At the PBEsol on HSE06 geometries level, a hafnium–nitrogen defect pair (HfZr–NO) in monoclinic ZrO₂ (charge 0, spin 1/2, on the O site with 3 Zr at a mean 2.09 Å, about C1 symmetry, nucleus: O with 3 Zr at 2.04 to 2.17 Å, 2.79 Å from the atom with the most spin) (remark: this charge is never the stable one; the sign means little, as η is near 1) shows a ¹⁷O quadrupolar coupling constant CQ of -0.93 MHz.